Simulation summary

With r2SCAN molecular dynamics, we obtain for the recoil ejection of H from the surface of amorphous Si2N2O with 1.7 NH2, 3.4 OH and 3.4 NH per 100 Å² (individual trajectory of hydrogen recoiling perpendicularly outward from the very top of the slab, initial kinetic energy 5.65 eV, 1 H–N bond to the surface, 0 K, 1.18 nm² cell) (remark: a learned potential made the glass) a greatest force pulling the H back of 5.32 eV/Å, a rise of the H at the greatest force of 0.62 Å, an angle of its flight from the normal (as the H comes clear) of 43 degrees, a kinetic energy of its lateral motion (as the H comes clear) of 0.20 eV, a kinetic energy of the slab (as the H comes clear) of 0.19 eV and a largest displacement in the slab (as the H comes clear) of 0.29 Å.